{"formula": "excess oxygen atom in a-Ta₃₉Al₁₄N₄₇", "case": "in one cell, at the highest saddle of the easiest endless path, with nearby atoms Ta 2.01, Ta 2.03, Ta 2.11, Ta 2.45 Å away", "xc": "r2SCAN", "remark": "a learned potential made the glass", "lowest of three O normal-mode frequencies (imaginary), host fixed [cm^-1]": 187, "second-highest of the three vibrational frequencies of O in the frozen host [cm^-1]": 420, "oxygen vibrational wavenumber in the fixed host (highest of three modes) [cm^-1]": 729}